## Y-Rh-In compound Y₂Rh₂In (P4/mbm, no. 127)
DFT (PBE) results
bulk modulus B_0: 96 GPa

## FeV2SbO8 (Cmmm), gap: own, wavelength: 589, thickness: 500
r2SCAN+U results
theoretical energy of the absorption threshold above the fundamental gap: 0.77 eV
theoretical Kane energy at the minimum direct band gap: 0.00 eV
refractive index at 589 nm: 3.01
birefringence at 589 nm: 0.511

## Hg2As2PBr (C2/c)
hybrid DFT (HSE06) results
theoretical smallest direct gap: 2.05 eV

## NaBaVO₄ (sodium barium orthovanadate) (P3m1, no. 156)
hybrid DFT (HSE06) results
theoretical energy gap: 5.30 eV

## thorium platinum antimonide (Th₃Pt₃Sb₄) (I-43d, no. 220)
r2SCAN+rVV10 results
shear modulus μ: 63 GPa
Young's modulus E: 162 GPa

## indium aluminum iodide (InAlI₄) (I4₁/a, no. 88)
optB86b-vdW results
remark: the crystal is unstable
decomposition energy for loss of solid I: 0.85 eV per I atom

## HLaSe (P-6m2, no. 187)
DFT (r2SCAN) results
net magnetization: 0.00 μB per atom

## MgHfO₃ (magnesium hafnate) (R-3, no. 148)
PBE0 results
net magnetization: 0.00 μB per atom

## tantalum rhodium boride (Ta₂RhB₂) (P4/mbm, no. 127)
DFT (PBE) results
net magnetization: 0.00 μB per atom

## PbSb2Te4 (R-3m)
r2SCAN+rVV10 results
calculated density: 6.87 g cm⁻³
formation energy with respect to competing phases: 7 meV per atom
cohesion energy: 2.90 eV/atom

## thorium tantalum nitride (ThTaN₃) (R-3c, no. 167)
DFT (r2SCAN) results
volume: 13.1 Å³/atom

## Ba2MnFeO6 (C2)
r2SCAN+U results
volume: 13.0 Å³/atom

## KB₃O₅ (potassium triborate) (Pmc2₁, no. 26)
hybrid DFT (HSE06) results
volume: 15.8 Å³/atom

## BCdCuS₃ (C2, no. 5)
HSEsol results
net magnetization: 0.00 μB per atom

## rubidium lithium yttrium fluoride (RbLi₂YF₆) (C2/m, no. 12)
DFT (r2SCAN) results
bulk modulus B_0: 51 GPa

## K₂OsBr₆ (potassium hexabromoosmate) (C2/m, no. 12)
DFT (r2SCAN) results
calculated density: 4.44 g cm⁻³
formation energy with respect to competing phases: -44 meV per atom
cohesion energy: 3.04 eV/atom